DFT results

According to RPBE//rev-vdW-DF2, the reaction CH3OH* → CH3* + OH* on Mo(321) precovered with 9.0 CO per nm² (1.11 nm² cell) (remark: the layer has a lower arrangement that the search missed; the search may have missed a lower arrangement of the layer; the barrier may be too low, as DFT didn't follow the whole path) has an activation barrier from the adsorbed reactant of 1.52 eV and an energy of the transition state relative to the gas-phase reactant of 1.26 eV.
At the optB88-vdW//rev-vdW-DF2 level, the reaction BHOC(CF3)(CHC(CF3)(O))* → BOC(CF3)(CHC(CF3)(O))* + H* on Rh(100) (remark: the same calculation in rev-vdW-DF2 missed its lab check) shows an activation barrier from the adsorbed reactant of 0.28 eV.